Relaxed structures from a DFT study of the reaction AlMe3 → AlMe2* + Me* (dissociative adsorption) on bare anatase TiO2(101)

They can include metastable forms, forms that only their symmetry keeps from distorting, and reference structures, such as a clean host or a free molecule. Many lattices were held, and may come from another functional. Learned potentials proposed many of the starting structures, and made any amorphous part.

A slab (1 Al, 3 C, 9 H, 96 O and 48 Ti atoms), relaxed in r2SCAN+rVV10 with the first 36 atoms held:
157
Lattice="11.3252 0 0 0 10.2475 0 0 0 30" pbc="T T F"
O 3.773 1.525 6
O 7.548 1.525 6
O 11.323 1.525 6
O 1.885 6.649 6
O 5.661 6.649 6
O 9.436 6.649 6
O 1.886 3.627 6.66
O 5.661 3.627 6.66
O 9.436 3.627 6.66
O 3.773 8.751 6.66
O 7.548 8.751 6.66
O 11.323 8.751 6.66
Ti 3.774 3.12 6.878
Ti 7.549 3.12 6.878
Ti 11.324 3.12 6.878
Ti 1.886 8.243 6.878
Ti 5.661 8.243 6.878
Ti 9.436 8.243 6.878
Ti 3.773 0.345 7.408
Ti 7.548 0.345 7.408
Ti 11.323 0.345 7.408
O 3.773 5.083 7.402
O 7.548 5.083 7.402
O 11.323 5.083 7.402
Ti 1.885 5.469 7.408
Ti 5.66 5.469 7.408
Ti 9.435 5.469 7.408
O 1.886 10.207 7.402
O 5.661 10.207 7.402
O 9.436 10.207 7.402
O 3.773 2.171 8.378
O 7.549 2.171 8.378
O 11.324 2.171 8.378
O 1.886 7.295 8.378
O 5.661 7.295 8.378
O 9.436 7.295 8.378
O 7.549 10.165 9.449
O 1.886 5.034 9.461
O 5.66 5.038 9.452
O 9.438 5.038 9.452
O 3.774 10.166 9.45
O 11.323 10.166 9.45
Ti -0.001 1.671 10.32
Ti 3.773 1.671 10.32
Ti 7.549 1.672 10.321
Ti 1.886 6.778 10.316
Ti 5.661 6.793 10.322
Ti 9.437 6.793 10.322
O 1.886 2.07 10.373
O 5.661 2.071 10.371
O 9.437 2.071 10.371
O 0 7.189 10.373
O 3.772 7.189 10.373
O 7.549 7.192 10.37
O 7.549 3.564 10.949
O 1.886 8.687 10.934
O 5.66 8.688 10.938
O 9.437 8.688 10.938
O -0.001 3.563 10.953
O 3.773 3.563 10.953
Ti 1.886 3.939 11.024
Ti 5.661 3.951 10.994
Ti 9.437 3.951 10.993
Ti 0.003 9.071 10.987
Ti 3.769 9.071 10.987
Ti 7.549 9.073 10.985
O 0.006 0.612 11.845
O 3.767 0.612 11.845
O 7.549 0.609 11.841
O 5.663 5.733 11.844
O 9.435 5.733 11.844
O 1.886 5.728 11.851
O 1.886 3.518 13
O 5.655 3.529 12.964
O 9.443 3.529 12.965
O 0.003 8.657 12.952
O 3.77 8.657 12.952
O 7.549 8.655 12.954
Ti -0.001 0.198 13.805
Ti 3.774 0.198 13.805
Ti 7.549 0.195 13.806
Ti 1.887 5.293 13.801
Ti 5.662 5.317 13.814
Ti 9.437 5.317 13.814
O 1.887 0.582 13.887
O 5.661 0.584 13.856
O 9.438 0.584 13.856
O 0.001 5.697 13.86
O 3.772 5.697 13.86
O 7.549 5.699 13.861
O 7.549 2.074 14.432
O 1.887 7.197 14.428
O 5.662 7.196 14.426
O 9.437 7.196 14.426
O 0 2.066 14.469
O 3.773 2.066 14.469
Ti 5.663 2.474 14.489
Ti 9.436 2.474 14.489
Ti 0.006 7.591 14.47
Ti 3.767 7.591 14.471
Ti 7.549 7.597 14.477
Ti 1.887 2.445 14.589
O 3.781 9.349 15.337
O 11.317 9.349 15.337
O 7.549 9.353 15.341
O 1.886 4.249 15.374
O 5.662 4.233 15.354
O 9.437 4.233 15.354
O 5.68 1.989 16.433
O 9.418 1.989 16.434
O 3.78 7.11 16.421
O 7.55 7.107 16.43
O 11.319 7.11 16.421
O 1.887 2.019 16.535
Ti 1.887 3.83 17.345
O 1.887 9.383 17.348
Ti 5.661 3.828 17.394
Ti 9.439 3.827 17.394
O 3.776 4.221 17.392
O 7.549 4.219 17.393
O 11.323 4.221 17.392
Ti 7.55 8.933 17.384
Ti 3.793 8.955 17.355
Ti 11.306 8.955 17.355
O 5.668 9.33 17.361
O 9.432 9.33 17.361
Ti 5.677 1.046 17.932
Ti 9.423 1.046 17.933
Ti 0.003 6.18 17.932
Ti 3.77 6.18 17.932
Ti 7.549 6.166 17.935
O 3.8 0.539 18.145
O 11.3 0.539 18.147
Ti 1.887 0.948 18.119
O 1.887 5.681 18.146
O 7.55 0.523 18.167
O 5.66 5.67 18.157
O 9.439 5.669 18.157
O 5.677 2.647 18.799
O 9.424 2.647 18.8
O 0.016 7.797 18.782
O 3.758 7.797 18.782
O 7.55 7.773 18.801
O 1.887 2.76 18.876
H 1.874 9.614 19.763
C 1.897 0.278 20.377
Al 1.899 2.376 20.653
H 4.475 2.58 20.932
H 10.654 2.622 20.942
H 2.801 0.139 20.983
H 1.014 0.155 21.017
C 0.222 2.912 21.502
C 3.588 2.908 21.48
H 0.176 3.999 21.644
H 3.66 3.998 21.586
H 0.141 2.472 22.504
H 3.658 2.5 22.497

A slab (1 Al, 3 C, 9 H, 96 O and 48 Ti atoms), relaxed in r2SCAN+rVV10 with the first 36 atoms held:
157
Lattice="11.3252 0 0 0 10.2475 0 0 0 30" pbc="T T F"
O 3.773 1.525 6
O 7.548 1.525 6
O 11.323 1.525 6
O 1.885 6.649 6
O 5.661 6.649 6
O 9.436 6.649 6
O 1.886 3.627 6.66
O 5.661 3.627 6.66
O 9.436 3.627 6.66
O 3.773 8.751 6.66
O 7.548 8.751 6.66
O 11.323 8.751 6.66
Ti 3.774 3.12 6.878
Ti 7.549 3.12 6.878
Ti 11.324 3.12 6.878
Ti 1.886 8.243 6.878
Ti 5.661 8.243 6.878
Ti 9.436 8.243 6.878
Ti 3.773 0.345 7.408
Ti 7.548 0.345 7.408
Ti 11.323 0.345 7.408
O 3.773 5.083 7.402
O 7.548 5.083 7.402
O 11.323 5.083 7.402
Ti 1.885 5.469 7.408
Ti 5.66 5.469 7.408
Ti 9.435 5.469 7.408
O 1.886 10.207 7.402
O 5.661 10.207 7.402
O 9.436 10.207 7.402
O 3.773 2.171 8.378
O 7.549 2.171 8.378
O 11.324 2.171 8.378
O 1.886 7.295 8.378
O 5.661 7.295 8.378
O 9.436 7.295 8.378
O 7.548 10.166 9.449
O 1.886 5.035 9.462
O 5.659 5.039 9.451
O 9.438 5.039 9.451
O 3.774 10.167 9.45
O 11.323 10.166 9.45
Ti -0.001 1.672 10.32
Ti 3.773 1.672 10.32
Ti 7.549 1.672 10.32
Ti 1.886 6.778 10.315
Ti 5.66 6.795 10.321
Ti 9.437 6.795 10.321
O 1.886 2.072 10.372
O 5.661 2.072 10.371
O 9.437 2.072 10.37
O 0 7.191 10.372
O 3.771 7.191 10.372
O 7.549 7.194 10.369
O 7.549 3.566 10.948
O 1.886 8.689 10.935
O 5.66 8.689 10.938
O 9.437 8.689 10.938
O -0.001 3.564 10.952
O 3.773 3.564 10.952
Ti 1.886 3.94 11.025
Ti 5.661 3.952 10.993
Ti 9.437 3.952 10.993
Ti 0.004 9.072 10.988
Ti 3.768 9.072 10.987
Ti 7.548 9.074 10.986
O 0.006 0.613 11.844
O 3.766 0.613 11.844
O 7.549 0.611 11.84
O 5.662 5.735 11.843
O 9.435 5.735 11.843
O 1.886 5.73 11.85
O 1.886 3.521 12.999
O 5.655 3.533 12.963
O 9.443 3.533 12.963
O 0.001 8.66 12.953
O 3.77 8.66 12.952
O 7.548 8.658 12.954
Ti 3.774 0.202 13.804
Ti 7.549 0.199 13.805
Ti 11.323 0.202 13.804
Ti 1.885 5.296 13.8
Ti 5.66 5.321 13.812
Ti 9.436 5.321 13.812
O 1.886 0.587 13.886
O 5.66 0.589 13.853
O 9.437 0.589 13.853
O 0 5.702 13.859
O 3.771 5.702 13.858
O 7.548 5.704 13.858
O 7.549 2.078 14.431
O 1.886 7.201 14.429
O 5.661 7.199 14.426
O 9.436 7.199 14.427
O 0 2.07 14.468
O 3.773 2.07 14.467
Ti 5.662 2.478 14.488
Ti 9.435 2.478 14.488
Ti 0.005 7.595 14.472
Ti 3.766 7.595 14.471
Ti 7.548 7.601 14.477
Ti 1.886 2.447 14.589
O 3.78 9.354 15.336
O 7.549 9.358 15.34
O 11.317 9.355 15.337
O 5.66 4.239 15.352
O 9.435 4.238 15.352
O 1.885 4.254 15.373
O 5.679 1.997 16.431
O 9.419 1.996 16.432
O 3.779 7.117 16.421
O 7.548 7.114 16.429
O 11.318 7.118 16.422
O 1.887 2.024 16.532
Ti 1.884 3.842 17.342
Ti 5.659 3.835 17.391
Ti 9.436 3.836 17.39
O 3.773 4.229 17.392
O 7.548 4.227 17.386
O 11.321 4.232 17.388
Ti 7.549 8.942 17.382
Ti 3.792 8.963 17.354
Ti 11.306 8.963 17.357
O 5.666 9.339 17.36
O 9.431 9.339 17.361
O 1.886 9.39 17.351
Ti 5.676 1.054 17.931
Ti 9.423 1.055 17.932
Ti 0 6.188 17.932
Ti 3.77 6.188 17.932
Ti 7.547 6.174 17.934
O 3.799 0.548 18.146
O 11.299 0.546 18.148
Ti 1.887 0.958 18.117
O 1.885 5.688 18.144
O 7.549 0.533 18.162
O 5.659 5.677 18.156
O 9.436 5.677 18.155
O 5.674 2.656 18.797
O 9.425 2.657 18.797
O 0.013 7.804 18.783
O 3.758 7.805 18.781
O 7.548 7.782 18.798
O 1.876 2.769 18.87
H 1.93 9.633 19.769
C 1.893 0.297 20.383
Al 1.888 2.395 20.648
H 0.99 0.148 20.987
H 2.776 0.182 21.025
H 4.464 2.599 20.964
H 10.639 2.562 20.974
C 3.567 2.997 21.447
H 3.642 4.092 21.402
C 0.206 2.925 21.491
H 0.122 4.018 21.544
H 0.159 2.568 22.528
H 3.615 2.734 22.511

A slab (1 Al, 3 C, 9 H, 96 O and 48 Ti atoms), relaxed in r2SCAN+rVV10 with the first 36 atoms held:
157
Lattice="11.3252 0 0 0 10.2475 0 0 0 30" pbc="T T F"
O 3.773 1.525 6
O 7.548 1.525 6
O 11.323 1.525 6
O 1.885 6.649 6
O 5.661 6.649 6
O 9.436 6.649 6
O 1.886 3.627 6.66
O 5.661 3.627 6.66
O 9.436 3.627 6.66
O 3.773 8.751 6.66
O 7.548 8.751 6.66
O 11.323 8.751 6.66
Ti 3.774 3.12 6.878
Ti 7.549 3.12 6.878
Ti 11.324 3.12 6.878
Ti 1.886 8.243 6.878
Ti 5.661 8.243 6.878
Ti 9.436 8.243 6.878
Ti 3.773 0.345 7.408
Ti 7.548 0.345 7.408
Ti 11.323 0.345 7.408
O 3.773 5.083 7.402
O 7.548 5.083 7.402
O 11.323 5.083 7.402
Ti 1.885 5.469 7.408
Ti 5.66 5.469 7.408
Ti 9.435 5.469 7.408
O 1.886 10.207 7.402
O 5.661 10.207 7.402
O 9.436 10.207 7.402
O 3.773 2.171 8.378
O 7.549 2.171 8.378
O 11.324 2.171 8.378
O 1.886 7.295 8.378
O 5.661 7.295 8.378
O 9.436 7.295 8.378
O 1.886 5.041 9.448
O 5.661 5.044 9.449
O 9.436 5.044 9.449
O 3.774 10.161 9.46
O 7.548 10.163 9.454
O 11.324 10.161 9.46
Ti 3.777 1.663 10.324
Ti 7.549 1.669 10.323
Ti 11.321 1.663 10.324
Ti 1.886 6.793 10.299
Ti 5.66 6.801 10.319
Ti 9.437 6.801 10.319
O 1.886 2.064 10.371
O 5.661 2.067 10.374
O 9.436 2.067 10.374
O 0 7.2 10.37
O 3.772 7.2 10.37
O 7.549 7.2 10.367
O 3.775 3.565 10.933
O 7.549 3.566 10.937
O 11.322 3.565 10.933
Ti 1.886 3.931 11.002
Ti 5.66 3.953 10.986
Ti 9.437 3.952 10.986
O 1.886 8.689 10.96
O 5.66 8.69 10.954
O 9.437 8.69 10.954
Ti 0.002 9.075 11.01
Ti 3.77 9.075 11.01
Ti 7.549 9.077 10.996
O 7.549 0.61 11.847
O 1.886 5.738 11.826
O 5.661 5.741 11.839
O 9.436 5.74 11.839
O 0.004 0.611 11.854
O 3.769 0.611 11.854
O 1.886 3.535 12.958
O 5.656 3.541 12.951
O 9.442 3.541 12.951
O 3.783 8.657 12.988
O 7.549 8.655 12.972
O 11.314 8.657 12.988
Ti 1.886 5.335 13.736
Ti 3.78 0.188 13.827
Ti 7.549 0.194 13.819
Ti 11.318 0.188 13.828
Ti 5.659 5.337 13.802
Ti 9.439 5.337 13.802
O 3.775 5.724 13.848
O 7.549 5.731 13.841
O 11.322 5.724 13.848
O 1.886 0.581 13.884
O 5.66 0.578 13.87
O 9.438 0.578 13.87
O 3.776 2.079 14.435
O 7.549 2.081 14.413
O 11.322 2.078 14.436
O 1.886 7.21 14.43
Ti 1.886 2.439 14.536
Ti 5.662 2.483 14.472
Ti 9.436 2.483 14.473
O 5.657 7.197 14.483
O 9.441 7.197 14.483
Ti 0.007 7.598 14.528
Ti 3.765 7.598 14.527
Ti 7.549 7.604 14.5
O 5.675 4.244 15.331
O 9.421 4.243 15.331
O 1.885 4.295 15.301
O 0.01 9.36 15.379
O 3.762 9.36 15.378
O 7.549 9.368 15.36
O 5.674 2.01 16.42
O 9.425 2.009 16.421
O 7.549 7.127 16.448
O 1.888 2.075 16.472
O 0.07 7.113 16.489
O 3.701 7.112 16.488
Ti 1.886 3.773 17.151
O 0.006 4.269 17.321
O 3.765 4.268 17.323
Ti 5.648 3.85 17.358
Ti 9.449 3.85 17.358
O 7.548 4.245 17.382
Ti 0.004 8.985 17.42
Ti 3.769 8.986 17.417
Ti 7.549 8.963 17.408
O 5.661 9.35 17.389
O 9.438 9.35 17.39
O 1.886 9.429 17.483
Ti 5.668 1.074 17.93
Ti 9.43 1.075 17.933
Ti 7.548 6.185 17.943
Ti 3.793 6.188 18.014
Ti 11.303 6.187 18.012
O 3.81 0.583 18.17
O 7.549 0.556 18.171
O 11.289 0.582 18.178
O 5.655 5.69 18.152
O 9.441 5.69 18.152
Ti 1.886 0.988 18.352
O 1.886 5.579 18.399
O 5.653 2.689 18.781
O 9.446 2.691 18.782
O 3.781 7.817 18.837
O 7.546 7.788 18.816
O 11.317 7.814 18.838
O 1.884 2.894 18.885
Al 1.893 4.406 19.912
H 4.476 4.221 20.338
H 10.616 4.348 20.306
C 1.907 0.493 20.368
H 1.915 9.648 20.457
H 1.013 0.9 20.848
H 2.805 0.91 20.832
C 0.177 4.78 20.782
C 3.627 4.767 20.759
H 3.893 5.833 20.816
H 11.322 5.851 20.95
H 0.208 4.338 21.787
H 3.558 4.449 21.808

A slab (1 Al, 3 C, 9 H, 96 O and 48 Ti atoms), relaxed in r2SCAN+rVV10 with the first 36 atoms held:
157
Lattice="11.3252 0 0 0 10.2475 0 0 0 30" pbc="T T F"
O 3.773 1.525 6
O 7.548 1.525 6
O 11.323 1.525 6
O 1.885 6.649 6
O 5.661 6.649 6
O 9.436 6.649 6
O 1.886 3.627 6.66
O 5.661 3.627 6.66
O 9.436 3.627 6.66
O 3.773 8.751 6.66
O 7.548 8.751 6.66
O 11.323 8.751 6.66
Ti 3.774 3.12 6.878
Ti 7.549 3.12 6.878
Ti 11.324 3.12 6.878
Ti 1.886 8.243 6.878
Ti 5.661 8.243 6.878
Ti 9.436 8.243 6.878
Ti 3.773 0.345 7.408
Ti 7.548 0.345 7.408
Ti 11.323 0.345 7.408
O 3.773 5.083 7.402
O 7.548 5.083 7.402
O 11.323 5.083 7.402
Ti 1.885 5.469 7.408
Ti 5.66 5.469 7.408
Ti 9.435 5.469 7.408
O 1.886 10.207 7.402
O 5.661 10.207 7.402
O 9.436 10.207 7.402
O 3.773 2.171 8.378
O 7.549 2.171 8.378
O 11.324 2.171 8.378
O 1.886 7.295 8.378
O 5.661 7.295 8.378
O 9.436 7.295 8.378
O 1.886 5.041 9.448
O 5.661 5.044 9.45
O 9.436 5.044 9.45
O 3.774 10.16 9.461
O 7.548 10.162 9.454
O 11.324 10.16 9.461
Ti 3.777 1.663 10.324
Ti 7.549 1.669 10.323
Ti 11.321 1.662 10.324
Ti 1.886 6.794 10.3
Ti 5.66 6.8 10.319
Ti 9.437 6.8 10.319
O 1.886 2.064 10.371
O 5.662 2.067 10.375
O 9.436 2.067 10.375
O 0 7.199 10.372
O 3.772 7.199 10.372
O 7.549 7.2 10.368
O 3.775 3.564 10.934
O 7.549 3.566 10.939
O 11.323 3.564 10.934
Ti 1.886 3.93 11.001
Ti 5.66 3.952 10.987
Ti 9.437 3.952 10.987
O 1.886 8.688 10.962
O 5.66 8.69 10.956
O 9.437 8.69 10.956
Ti 0.001 9.075 11.011
Ti 3.77 9.075 11.011
Ti 7.548 9.076 10.996
O 7.549 0.61 11.847
O 1.886 5.737 11.826
O 5.661 5.74 11.84
O 9.436 5.74 11.84
O 0.003 0.61 11.855
O 3.769 0.61 11.855
O 1.887 3.533 12.957
O 5.656 3.54 12.952
O 9.443 3.54 12.952
O 3.783 8.656 12.989
O 7.549 8.655 12.972
O 11.315 8.656 12.989
Ti 1.886 5.335 13.737
Ti 3.78 0.187 13.828
Ti 7.55 0.194 13.819
Ti 11.319 0.187 13.829
Ti 5.659 5.336 13.802
Ti 9.439 5.336 13.802
O 3.775 5.722 13.85
O 7.549 5.731 13.843
O 11.322 5.723 13.85
O 1.887 0.579 13.884
O 5.661 0.577 13.873
O 9.438 0.577 13.872
O 3.777 2.077 14.436
O 7.549 2.08 14.413
O 11.322 2.077 14.437
O 1.886 7.209 14.429
Ti 1.886 2.439 14.534
Ti 5.663 2.483 14.473
Ti 9.436 2.482 14.473
O 5.656 7.197 14.483
O 9.442 7.197 14.484
Ti 0.007 7.598 14.529
Ti 3.765 7.598 14.528
Ti 7.549 7.604 14.499
O 5.677 4.242 15.331
O 9.42 4.241 15.331
O 1.885 4.292 15.3
O 0.01 9.359 15.381
O 3.762 9.359 15.38
O 7.55 9.368 15.36
O 5.676 2.008 16.421
O 9.424 2.007 16.422
O 7.548 7.127 16.445
O 1.89 2.071 16.473
O 0.072 7.112 16.49
O 3.7 7.112 16.488
Ti 1.887 3.768 17.15
O 0.008 4.267 17.318
O 3.764 4.265 17.32
Ti 5.649 3.848 17.357
Ti 9.45 3.848 17.357
O 7.548 4.242 17.382
Ti 0.004 8.982 17.423
Ti 3.769 8.984 17.42
Ti 7.55 8.962 17.408
O 5.662 9.349 17.391
O 9.438 9.35 17.391
O 1.886 9.426 17.486
Ti 5.668 1.073 17.932
Ti 9.43 1.074 17.934
Ti 7.548 6.183 17.939
Ti 3.793 6.185 18.011
Ti 11.304 6.183 18.012
O 5.655 5.689 18.147
O 9.441 5.689 18.145
O 3.81 0.581 18.171
O 7.55 0.554 18.175
O 11.289 0.58 18.18
Ti 1.885 0.987 18.353
O 1.887 5.577 18.399
O 5.649 2.69 18.782
O 9.448 2.691 18.782
O 3.782 7.812 18.838
O 7.55 7.785 18.814
O 11.316 7.811 18.839
O 1.88 2.893 18.886
Al 1.882 4.406 19.91
H 10.585 4.479 20.248
H 4.497 4.42 20.261
C 1.912 0.49 20.371
H 1.93 9.645 20.464
H 1.014 0.89 20.85
H 2.806 0.917 20.833
C 0.166 4.787 20.779
C 3.599 4.769 20.782
H 3.734 5.826 21.044
H 0.058 5.838 21.073
H 0.142 4.217 21.717
H 3.606 4.231 21.739

A slab (1 Al, 3 C, 9 H, 96 O and 48 Ti atoms), relaxed in r2SCAN+rVV10 with the first 36 atoms held:
157
Lattice="11.3252 0 0 0 10.2475 0 0 0 30" pbc="T T F"
O 3.773 1.525 6
O 7.548 1.525 6
O 11.323 1.525 6
O 1.885 6.649 6
O 5.661 6.649 6
O 9.436 6.649 6
O 1.886 3.627 6.66
O 5.661 3.627 6.66
O 9.436 3.627 6.66
O 3.773 8.751 6.66
O 7.548 8.751 6.66
O 11.323 8.751 6.66
Ti 3.774 3.12 6.878
Ti 7.549 3.12 6.878
Ti 11.324 3.12 6.878
Ti 1.886 8.243 6.878
Ti 5.661 8.243 6.878
Ti 9.436 8.243 6.878
Ti 3.773 0.345 7.408
Ti 7.548 0.345 7.408
Ti 11.323 0.345 7.408
O 3.773 5.083 7.402
O 7.548 5.083 7.402
O 11.323 5.083 7.402
Ti 1.885 5.469 7.408
Ti 5.66 5.469 7.408
Ti 9.435 5.469 7.408
O 1.886 10.207 7.402
O 5.661 10.207 7.402
O 9.436 10.207 7.402
O 3.773 2.171 8.378
O 7.549 2.171 8.378
O 11.324 2.171 8.378
O 1.886 7.295 8.378
O 5.661 7.295 8.378
O 9.436 7.295 8.378
O 5.661 5.044 9.448
O 9.436 5.044 9.448
O 1.887 5.045 9.45
O -0.001 10.159 9.458
O 3.774 10.159 9.457
O 7.549 10.162 9.453
Ti 3.776 1.663 10.321
Ti 7.549 1.668 10.321
Ti 11.322 1.662 10.321
Ti 1.887 6.802 10.313
Ti 5.661 6.798 10.318
Ti 9.437 6.799 10.318
O 1.887 2.067 10.37
O 5.661 2.068 10.37
O 9.437 2.068 10.37
O 0 7.198 10.37
O 3.773 7.198 10.369
O 7.549 7.199 10.368
O 0 3.566 10.932
O 3.774 3.565 10.933
O 7.549 3.566 10.934
Ti 1.886 3.943 10.983
Ti 5.661 3.949 10.986
Ti 9.438 3.95 10.985
O 1.887 8.688 10.957
O 5.661 8.689 10.956
O 9.438 8.689 10.956
Ti -0.001 9.074 11.011
Ti 3.775 9.075 11.01
Ti 7.549 9.076 10.999
O 0 0.608 11.848
O 3.774 0.608 11.848
O 7.549 0.613 11.843
O 1.887 5.74 11.843
O 5.659 5.739 11.839
O 9.441 5.739 11.838
O 1.887 3.537 12.946
O 5.659 3.54 12.947
O 9.442 3.54 12.947
O 0.004 8.65 12.988
O 3.77 8.65 12.988
O 7.55 8.66 12.969
Ti 3.779 0.183 13.821
Ti 7.549 0.198 13.816
Ti 11.32 0.183 13.822
Ti 1.888 5.35 13.775
Ti 5.664 5.334 13.799
Ti 9.439 5.332 13.798
O 7.551 5.724 13.849
O 1.888 0.58 13.86
O 5.661 0.58 13.859
O 9.439 0.58 13.859
O 0.003 5.721 13.865
O 3.773 5.721 13.864
O 0.001 2.078 14.425
O 3.775 2.078 14.424
O 7.55 2.081 14.418
Ti 1.886 2.462 14.455
Ti 5.659 2.48 14.47
Ti 9.438 2.479 14.471
O 1.888 7.193 14.489
O 5.663 7.203 14.455
O 9.439 7.203 14.454
Ti 3.778 7.602 14.544
Ti 7.551 7.607 14.501
Ti 11.321 7.602 14.545
O 1.889 4.233 15.32
O 5.668 4.24 15.326
O 9.432 4.24 15.326
O 0.004 9.371 15.372
O 3.771 9.371 15.372
O 7.551 9.373 15.358
O 1.888 2.003 16.427
O 5.663 2.001 16.415
O 9.44 2.001 16.415
O 7.552 7.138 16.443
O 3.81 7.135 16.495
O 11.291 7.135 16.496
Ti 1.891 3.929 17.261
O 7.551 4.241 17.338
O 3.783 4.254 17.331
O 11.32 4.254 17.33
Ti 5.67 3.849 17.355
Ti 9.435 3.849 17.355
Ti 3.78 8.963 17.424
Ti 7.552 8.97 17.408
Ti 11.324 8.962 17.426
O 1.889 9.394 17.414
O 5.66 9.359 17.412
O 9.443 9.359 17.413
Ti 1.889 1.08 17.929
Ti 5.662 1.077 17.93
Ti 9.44 1.077 17.93
Ti 7.551 6.19 17.944
Ti 3.799 6.183 18.031
Ti 11.304 6.182 18.031
O 7.552 0.57 18.147
O 1.889 5.704 18.054
O 0.005 0.589 18.161
O 3.773 0.588 18.16
O 5.682 5.678 18.153
O 9.422 5.677 18.155
O 5.672 2.687 18.778
O 9.43 2.687 18.778
O 1.892 2.756 18.796
O 0.013 7.817 18.847
O 3.764 7.818 18.845
O 7.551 7.796 18.811
H 4.373 4.333 20.005
H 10.77 4.333 19.98
H 0.54 5.745 20.307
H 3.272 5.749 20.289
Al 1.904 3.539 20.535
C 0.281 4.705 20.581
C 3.521 4.711 20.579
H 1.061 1.24 21.377
H 2.829 1.281 21.378
C 1.931 1.876 21.593
H 3.908 4.835 21.599
H 11.192 4.814 21.592
H 1.926 2.043 22.675

A slab (1 Al, 3 C, 9 H, 96 O and 48 Ti atoms), relaxed in r2SCAN+rVV10 with the first 36 atoms held:
157
Lattice="11.3252 0 0 0 10.2475 0 0 0 30" pbc="T T F"
O 3.773 1.525 6
O 7.548 1.525 6
O 11.323 1.525 6
O 1.885 6.649 6
O 5.661 6.649 6
O 9.436 6.649 6
O 1.886 3.627 6.66
O 5.661 3.627 6.66
O 9.436 3.627 6.66
O 3.773 8.751 6.66
O 7.548 8.751 6.66
O 11.323 8.751 6.66
Ti 3.774 3.12 6.878
Ti 7.549 3.12 6.878
Ti 11.324 3.12 6.878
Ti 1.886 8.243 6.878
Ti 5.661 8.243 6.878
Ti 9.436 8.243 6.878
Ti 3.773 0.345 7.408
Ti 7.548 0.345 7.408
Ti 11.323 0.345 7.408
O 3.773 5.083 7.402
O 7.548 5.083 7.402
O 11.323 5.083 7.402
Ti 1.885 5.469 7.408
Ti 5.66 5.469 7.408
Ti 9.435 5.469 7.408
O 1.886 10.207 7.402
O 5.661 10.207 7.402
O 9.436 10.207 7.402
O 3.773 2.171 8.378
O 7.549 2.171 8.378
O 11.324 2.171 8.378
O 1.886 7.295 8.378
O 5.661 7.295 8.378
O 9.436 7.295 8.378
O 1.886 5.046 9.45
O 5.661 5.046 9.448
O 9.436 5.045 9.448
O 3.773 10.16 9.459
O 7.548 10.163 9.454
O 11.324 10.161 9.458
Ti 3.775 1.662 10.321
Ti 7.548 1.67 10.321
Ti 11.321 1.663 10.321
Ti 1.885 6.803 10.313
Ti 5.66 6.8 10.318
Ti 9.435 6.801 10.318
O 1.886 2.068 10.371
O 5.66 2.069 10.37
O 9.437 2.069 10.37
O -0.001 7.2 10.371
O 3.772 7.2 10.371
O 7.548 7.201 10.369
O 3.773 3.567 10.932
O 7.548 3.567 10.934
O 11.324 3.567 10.932
Ti 1.886 3.944 10.982
Ti 5.659 3.95 10.986
Ti 9.437 3.951 10.984
O 1.886 8.689 10.957
O 5.659 8.691 10.957
O 9.437 8.691 10.956
Ti 3.773 9.075 11.014
Ti 7.547 9.078 11.001
Ti 11.323 9.076 11.012
O 3.772 0.61 11.85
O 7.548 0.615 11.844
O 11.324 0.61 11.849
O 1.886 5.741 11.842
O 5.657 5.741 11.838
O 9.439 5.741 11.838
O 1.886 3.54 12.947
O 5.656 3.543 12.947
O 9.439 3.543 12.947
O 0.003 8.653 12.989
O 3.768 8.653 12.992
O 7.548 8.664 12.971
Ti 3.776 0.184 13.823
Ti 7.547 0.201 13.819
Ti 11.318 0.187 13.823
Ti 5.659 5.338 13.797
Ti 9.435 5.336 13.798
Ti 1.885 5.352 13.775
O 7.548 5.729 13.848
O 1.885 0.584 13.86
O 5.658 0.584 13.86
O 9.437 0.585 13.859
O 0 5.726 13.863
O 3.77 5.725 13.867
O 3.772 2.082 14.426
O 7.548 2.085 14.419
O 11.324 2.081 14.426
Ti 1.885 2.465 14.456
Ti 5.656 2.483 14.47
Ti 9.436 2.482 14.47
O 1.885 7.196 14.49
O 5.659 7.206 14.457
O 9.436 7.206 14.455
Ti 7.547 7.61 14.502
Ti 11.318 7.604 14.544
Ti 3.775 7.603 14.552
O 1.88 4.238 15.32
O 5.668 4.244 15.323
O 9.43 4.245 15.325
O 0.002 9.375 15.372
O 3.768 9.376 15.375
O 7.547 9.379 15.36
O 1.886 2.012 16.43
O 5.66 2.007 16.416
O 9.436 2.008 16.416
O 7.548 7.146 16.443
O 3.804 7.142 16.501
O 11.289 7.141 16.495
Ti 1.887 3.937 17.261
Ti 5.665 3.859 17.349
O 7.547 4.25 17.336
O 3.778 4.264 17.32
O 11.315 4.262 17.333
Ti 9.431 3.857 17.353
Ti 3.775 8.97 17.427
Ti 7.546 8.98 17.408
Ti 11.319 8.97 17.425
O 1.884 9.404 17.416
O 5.654 9.37 17.413
O 9.438 9.368 17.413
Ti 1.884 1.089 17.933
Ti 5.656 1.088 17.932
Ti 9.435 1.086 17.931
Ti 7.547 6.198 17.944
Ti 3.794 6.19 18.044
Ti 11.299 6.189 18.031
O 7.546 0.579 18.149
O 1.884 5.71 18.057
O -0.001 0.597 18.162
O 3.768 0.598 18.164
O 5.677 5.686 18.151
O 9.417 5.685 18.154
O 5.661 2.701 18.777
O 9.424 2.696 18.778
O 1.882 2.766 18.802
O 0.009 7.826 18.845
O 7.545 7.805 18.81
O 3.763 7.828 18.85
H 4.247 4.418 19.858
H 10.694 4.331 20.031
H 0.452 5.763 20.289
H 3.165 5.807 20.331
Al 1.861 3.569 20.533
C 3.465 4.766 20.543
C 0.229 4.72 20.584
H 1.051 1.263 21.368
H 2.81 1.369 21.506
H 3.972 4.83 21.514
C 1.878 1.936 21.632
H 11.19 4.842 21.613
H 1.78 2.133 22.706
